Computed values

[r²SCAN] amorphous phase of In-Ga-Zn-O with 2:1:3 cation stoichiometry, O atom (neighbours In at 2.05 Å (which has 5 O), In at 2.07 Å (5 O), In at 2.23 Å (6 O); 2.62 Å from the defect) at an O vacancy (charge +1; the missing O was bonded to 3 In and 1 Zn; nearest metals Zn at 1.9 Å, In at 2.1 Å, In at 2.6 Å, In at 2.6 Å and In at 3.2 Å) (remark: a learned potential made the glass; it may ionize in a larger cell; this form is never the stable one in HSE06): site-projected s spin magnetisation (PAW sphere) = 0.003 electrons, α minus β p-electron population in the atom's PAW sphere = 0.067 electrons
[RPA+rSE@PBEsol//r2SCAN+rVV10] H2O on a Si(100)-(2×1) slab whose dimer atoms each carry one Cl, coverage 0.85 per nm², intact (remark: not checked against measurements): adsorption energy, defined as E(adsorbate/surface) − E(surface) − E(free adsorbate) = -0.43 eV
[B2GP-PLYP-D3(BJ)//ωB97X-D3(BJ)] gas-phase dissociative ionization e⁻ + Hf(NH2)(NMe2) → Hf(NMe2) + NH2⁺ + 2 e⁻ (remark: not checked against measurements): minimum energy thermochemically required for the reaction at 0 K = 15.54 eV
[r2SCAN+rVV10 with HSE06 band edges + a hydrogenic model with r2SCAN's band mass] zincblende indium(III) phosphide, Te substituting for P (TeP) (remark: this method missed its lab check): E(+/0) - E_VBM = 1.41 eV, E_CBM - E(+/0) = 0.01 eV [experiment: InP (F-43m): defect level below the conduction band 7 meV (for Te, donor), defect level below the conduction band 8 meV (for Te, donor)]
[DD-RSH-CAM] wurtzite BeO (space group P63mc), Zr on Be's site: no-phonon line energy for hole trapping by the defect in charge state +1 = 6.38 eV, dFC (hole capture, initial charge state +1) = 1.24 eV, average phonon energy for hole capture in charge state +1 = 105 meV, lower bound on the electron–phonon coupling strength (Huang–Rhys S) for hole capture at defect charge +1 = 11.9, classical hole capture barrier (q = +1) = 5.29 eV, peak photon energy emitted if hole capture by the +1 charge state is radiative = 5.13 eV
[transition-state theory on optB88-vdW//r2SCAN+rVV10] clean Ru(0001), bis(ethylcyclopentadienyl)ruthenium adsorbed on a full inhibitor layer of thiophene (bound by thiophene → C4H4S*; 2.5 per nm²), 1.57 nm² cell (remark: not checked against measurements; with estimated vibrations): Arrhenius Ea for molecular desorption at 250 °C = 1.03 eV, log10 of the rate constant for non-dissociative desorption in s⁻¹ at 150 °C = 6.0, log10 of the rate constant for non-dissociative desorption in s⁻¹ at 250 °C = 8.4, log10 of the rate constant for non-dissociative desorption in s⁻¹ at 350 °C = 9.9
[a collision-limit estimate on CCSD(T)//PBE0-D3(BJ)] gas-phase reaction Sn(NMe2)(OiPr)3 → Sn(NMe2)(OiPr)2 + OiPr (remark: not checked against measurements; the program warned about an electronic state): upper-bound log10 k(p→∞) at 200 °C, with k in s⁻¹ = -20.5, upper-bound log10 k(p→∞) at 300 °C, with k in s⁻¹ = -13.1, upper-bound log10 k(p→∞) at 400 °C, with k in s⁻¹ = -7.9
[r2SCAN-D4//rev-vdW-DF2] solid Al3(NMe2)3H6, molecular crystal, space group P21/c, 4 formula units per primitive cell (remark: the same calculation in rev-vdW-DF2 missed its lab check on differences between like compounds; melting and decomposition are ignored; this method overstates metal-organics' vapor pressures, on average over tenfold): log10 of the vapor pressure in Pa at 25 °C = -0.7, log10 of the vapor pressure in Pa at 100 °C = 2.4, log10 of the vapor pressure in Pa at 150 °C = 3.8, log10 of the vapor pressure in Pa at 200 °C = 5.0, sublimation temperature at 1 Torr vapor pressure = 365 K
[r2SCAN ΔSCF on HSE06 geometries] amorphous HfO2 on amorphous Al2O3, O atom (bonded to 3 Hf at 2.05 to 2.14 Å; 3.8 Å from the defect's centre; 4.1 Å into the amorphous HfO2 from the interface) at interstitial H (charge -1; 4.2 Å into the amorphous HfO2 from the interface) in a stack (remark: atoms' shifts narrowly missed their lab check; one small model of the interface; includes a wider rearrangement of the stack): O 1s CLS vs. the same atom with the defect absent = -0.01 eV
[r2SCAN+rVV10] a-InGaZnO4 with 6.9 OH/nm², reaction O-Ta(NtBu)(NEt2)2* + H2O → O-Ta(NtBu)(NEt2)(OH)* + HNEt2 (co-reactant's ligand exchange; following O-H* + Ta(NtBu)(NEt2)3 → O-Ta(NtBu)(NEt2)2* + HNEt2; the grafted Ta is bonded to two O of the surface), 1.16 nm² cell (remark: one patch of a glass that a learned potential made; the reference surface relaxed to a lower form): ZPE correction to the activation barrier, relative to the adsorbed state = -0.11 eV, difference in zero-point energy between the transition state and the separated reactants = 0.00 eV, ZPE shift of the initial-state adsorption energy (before reaction) = 0.10 eV, zero-point vibrational contribution to the energy of reaction, from isolated reactants to isolated products = 0.10 eV
[r2SCAN-D4/SMD//B3LYP-D4] the aqueous cleavage of the Si-H bond of Si(OH)F2-H by HF2⁻, 3 further explicit waters, etchant at 1 mol/L, associative path (remark: this method missed its lab check): Gibbs free energy of association of the separated reactants into the reactant complex at 25 °C = 7.2 kJ mol⁻¹, relative Gibbs energy of intermediate 1 (adduct, 25 °C, separated reactants = 0) = -13.5 kJ mol⁻¹, free energy of the Si–F bond-forming/H-transfer transition state TS2 at 25 °C relative to the reactants at infinite separation = 20.4 kJ mol⁻¹, ΔG(separated reactants → adduct Int2) at 25 °C = 16.2 kJ mol⁻¹, Gibbs energy of the third transition state relative to the separated reactants (Si-H breaks and H transfer, 25 °C) = 17.0 kJ/mol, G_rel of the product complex (25 °C, reference: infinitely separated reactants) = -115.8 kJ mol⁻¹
[ωB97M-V without VV10//ωB97X-D3(BJ)] gaseous LaBr, name: lanthanum monobromide (remark: a ground state's spin is unsure; spin-contaminated): permanent dipole moment (PDM) = 3.92 D
[HSE] quartz (silicon dioxide) (space group No. 154), Ir substituting for Si (IrSi), net spin 1 μB at charge +2 and 0 μB at charge +1 (remark: such values missed their lab check): emission FWHM at 0 K for electron capture in charge state +2 = 0.55 eV
[r2SCAN+rVV10//PBE0-D3(BJ)] the gas-phase reaction Al(Me-amd)(CH3)2 → Al(Me-amd)(CH3) + CH3, Me-amd: N,N'-dimethylacetamidinate (remark: not checked against measurements): ΔH_rxn at 298 K = 328.3 kJ mol⁻¹
[PBEsol on r2SCAN geometries] boron nitride (BN) (space group No. 216), intrinsic-type stacking fault on the (111) plane, under 3% compressive strain along the plane's normal, counting the work against that constant stress: fault-induced potential step ΔV (electron potential energy), crossing towards the cation face = 0.096 eV
[RPBE on rescaled rev-vdW-DF2 geometries] H in place of one Si atom 1.5 Å below the Si-terminated CoSi2(111) surface, H sits at the side of the vacancy, whose formation is included (remark: the same calculation in rev-vdW-DF2 missed its lab check on pure metals; the thin clean slab is slightly more stable with its upper planes slid; metastable, as the impurity lies lower away from the site): substitution energy (H taken from gaseous ½ H2, Si returned to solid Si) = 2.25 eV, E_seg (vs. equivalent site 6.1 Å deep, negative when this site is preferred) = 0.15 eV
[transition-state theory on r2SCAN-D4//PBE0-D3(BJ)] gas-phase reaction BH2(NMe2) → BH + HNMe2 (remark: not checked against measurements; the saddle lies below the separated products; the program warned about an electronic state): lg(k∞/s⁻¹) at T = 200 °C = -40.7, lg(k∞/s⁻¹) at T = 300 °C = -30.5, lg(k∞/s⁻¹) at T = 400 °C = -23.3
[rev-vdW-DF2//r2SCAN+rVV10] initially clean NiSi(010) (Pnma setting, b the shortest axis) after adsorption of 0.9 I/nm², reaction I(g) → I(surface), 1.13 nm² cell (remark: not checked against measurements; the starting surface has a lower form): mean ΔE_rxn from zero up to this coverage = -2.73 eV
[r2SCAN ΔSCF on r2SCAN+rVV10 geometries] bare (001) surface of C54-TiSi2, Si atom (bonded to N and 3 C; one of 2 alike) of intact adsorbed SiMe3(NHSiMe3), coverage 0.64 per nm² (remark: not checked against measurements; the thin slab distorts; the surface is metastable, as it has a lower form; a bond of the surface opens): initial-state part of the Si 2p3/2 shift (relative to Si bonded to N and 3 C in gaseous SiMe3(NHSiMe3), after adding the adsorbate-free surface's work function) = 0.94 eV
[GGA-PBEsol] rutile TiO2 with 1 Hf for Ti in 8 formula units, (001) film at 0% biaxial strain, space group C2/m, the ideal rutile cell's axes a ≤ b, single domain at 0 K and fixed strain (remark: the same calculation in r2SCAN+rVV10 missed its lab check; undoped rutile TiO2 comes out much too soft): minimum principal static relative permittivity = 152, intermediate principal static relative permittivity = 243, ε_static (largest eigenvalue) = 338
[rev-vdW-DF2//r2SCAN+rVV10] Si0.5Ge0.5(100)-(2×1), with one Cl on each dimer atom, etch step (*Ge)2(*SiCl)GeCl + H(g) → (*Ge)(*SiCl)GeHCl + *Ge• (H• breaking the Ge-Ge back bond), at a site with one Ge that starts bonded to Cl at 2.16, Ge at 2.44, Ge at 2.45 and Si at 2.47 Å, whose 2.45 Å bond breaks, 1.22 nm² cell (remark: not checked against measurements; one random arrangement of the alloy): E(product) − E(separated reactants) = -1.10 eV, reaction energy ΔE at the best site identified (product minus isolated reactants) = -1.17 eV
[one-shot HSE06 on r2SCAN+rVV10 orbitals and geometries] substrate-free HfO2 film 4 cation layers thick, cut parallel to the (001) plane of the monoclinic P21/c crystal, with 2 H2O taken up on each face per 26 Å² cell (remark: not checked against measurements): formation energy relative to monoclinic P21/c bulk and gas-phase H2O at 0 K = 15.5 meV per cation
[ωB97X-D3(BJ)] gaseous Al(Si(CH3)(OSiH3)2)(CH3CH(CH3)O)(CH3): electric dipole magnitude = 2.16 D
[HSE06 on r2SCAN geometries] amorphous phase of In-Ga-Zn-O with 4:1:1 cation stoichiometry, O atom (bonded to 2 In and 1 Zn; 3.77 Å from the defect) at interstitial H (charge -1; as a hydroxyl; nearest metals In at 2.4 Å, In at 2.4 Å, In at 2.5 Å, In at 2.9 Å and Ga at 3.0 Å) (remark: such values missed their lab check; a learned potential made the glass; metals trap two of the electrons, and in HSE06 such forms are almost never as stable as charge +1; includes a lasting rearrangement of the glass): ¹⁷O quadrupolar coupling constant C_Q = 5.21 MHz